Calculated properties

orthorhombic Ba2PtH6 (space group Cmce, no. 64); PET-MAD-S 1.6 (machine-learned potential); energy of formation: -0.64 eV/atom